| Formula | Symmetry | Case | Theory | Remark | Result |
|---|---|---|---|---|---|
| RhFCl2 → RhCl2 + F (gas phase) | - | - | CCSD(T)//ωB97X-D3(BJ) | not checked against measurements | bond dissociation energy at 0 K 2.90 eV |
| amorphous HfO2 with 6.7 OH per nm² | - | reaction O-[C5H13O2Si]* + Hf(NEtMe)4 → O-Hf(NEtMe)3* + [C5H13O2Si]NEtMe* (Hf(NEtMe)4 = tetrakis(ethylmethylamido)hafnium) at a full inhibitor layer of trimethoxy(propyl)silane (bound by Si(nPr)(OMe)3 + H* → SiC5H13O2* + CH4O; 2.5 per nm²), less one molecule per cell,, 1.19 nm² cell, gas at 10 Pa | transition-state theory on HSE06-D3(BJ)//r2SCAN+rVV10 | not checked against measurements; a by-product's leaving isn't counted; an unconfirmed saddle; crowded by its periodic images; one patch of a glass that a learned potential made; other bonds change too; the product can fall back, so it assumes a further step that takes 1 s; with estimated vibrations | log10 of the net rate per site in s⁻¹, ignoring competing reactions (150 °C) -17.5; log10 of the net rate per site in s⁻¹, ignoring competing reactions (250 °C) -17.7; log10 of the net rate per site in s⁻¹, ignoring competing reactions (350 °C) -18.1 |
| free pair of neutral argon and rhodium atoms | - | lowest state found, referenced to the free atoms | scalar-relativistic MP2 | not checked against measurements | interaction energy (0.7 Å apart) 507.9 eV; interaction energy (0.8 Å apart) 301.6 eV; interaction energy (0.9 Å apart) 180.8 eV; interaction energy (1 Å apart) 111.5 eV; interaction energy (1.1 Å apart) 70.51 eV; interaction energy (1.2 Å apart) 45.34 eV |
| ruthenium aluminide | Pm-3m | substrate-free layer, 1.04 nm thick, parallel to the (100) plane, 7 atomic layers, Al-terminated on both sides, ordered Cl adlayer of 5.6 atoms/nm² on the top surface, T = 300 K, transport along [010] | RPBE on rescaled r2SCAN geometries | not checked against measurements | ballistic conductance per width 10.3 G₀/nm; ballistic conductance per cross-sectional area 0.754 ×10¹⁵ S/m²; ratio to the bulk's ballistic conductance per area 0.608; ratio to the bulk's conductivity (at the same constant relaxation time) 0.475; ratio to the clean film's ballistic conductance (along the same crystal direction) 1.01 |
| gas-phase reaction Ti(OEt)4 + H2 → TiH(OEt)3 + EtOH | - | - | PBE0-D3(BJ) | not checked against measurements; the saddle lies below the separated products | activation enthalpy at 298 K (one step, from separated reactants) 128.2 kJ/mol; activation entropy at 298 K and 1 bar (one step, from separated reactants) -137 J/(mol K) |
| amorphous gallium-zinc oxide (1:1 Ga:Zn) | - | Ga atom (bonded to 4 O; 3.78 Å from the defect) at an O vacancy (charge +2; the missing O was bonded to 2 Ga and 1 Zn; nearest metals Zn at 2.7 Å, Ga at 2.7 Å, Ga at 3.1 Å, Zn at 3.7 Å and Ga at 3.8 Å) | r²SCAN | such values missed their lab check; a learned potential made the glass | quadrupole coupling C_Q of ⁷¹Ga -13.4 MHz; field-gradient asymmetry η 0.41 |
| CH3N(CH3)CHC(CH3)(O)O* dissociation into CH3N(CH)CH3* and CH3C(O)O* on Cu(111) | - | - | optB88-vdW//rev-vdW-DF2 | not checked against measurements | reaction energy (each species adsorbed separately) -0.50 eV |
| a-Ta2O5 with a surface OH coverage of 4.7 per nm² | - | H2O adsorbed on a full inhibitor layer of butanethiol (bound by BuSH + OH* → C4H9S* + H2O; 3.1 per nm²), surface cell area 1.27 nm², p = 10 Pa | transition-state theory on ωB97M-V//r2SCAN+rVV10 | r2SCAN+rVV10 missed its lab check on layers' densities and losses; one patch of a glass that a learned potential made; the slab has a lower form | log10 of the equilibrium fractional coverage by the intact molecule, ignoring reactions (250 °C) -4.2 |